Simulation summary

At the PBE+D3 level, monoclinic ordered In₀.₅Ga₀.₅P (space group Cm, monoclinic) (pressurized to 0.5 GPa) shows a volume of 23.3 Å³ per atom. According to CHGNet 0.3.0 (machine-learned potential), LaRu2BiO6 (space group R32) has a volume of 12.7 Å³ per atom. At the PET-OMat-S (machine-learned potential) level, Si3C2Sn (space group P3m1) (+2.4% biaxial strain in the (0001) plane) shows a volume of 16.6 Å³ per atom. According to PBE, ZrCrN2 (space group P-3m1) (remark: not the ground state) has a volume of 10.8 Å³ per atom. At the PBEsol level, Heusler Co₂MnGe shows a volume of 11.4 Å³ per atom. At the PET-OMat-S (machine-learned potential) level, In2PAs (space group R3m) (-3% biaxial strain in the (0001) plane) shows a volume of 26.8 Å³ per atom. At the PET-OMat-S (machine-learned potential) level, orthorhombic ordered Ga₀.₇₅Al₀.₂₅P₀.₅As₀.₅ (space group Pmm2, orthorhombic) (+1% [001] uniaxial strain) shows a volume of 22.3 Å³ per atom. At the GFN1-xTB (tight binding) level, trigonal ordered Ga₀.₅In₀.₂₅Al₀.₂₅P (space group P3m1, trigonal) (P3m1-ordered, unlike-pair fraction 10%) shows a volume of 22.9 Å³ per atom.